Simulation summary

We ran WC on Mo1 N3 Ta2 (110) (Pmc2$_{1}$) (8.2 Å thick) and found that its density of states within about 0.2 eV of the Fermi level is 0.387 states/eV per atom.

When Hf1 Mo6 Ta5 (001) (Immm) (13.6 Å thick) is calculated with HSEsol, the density of states within about 0.2 eV of the Fermi level is 0.694 states/eV per atom.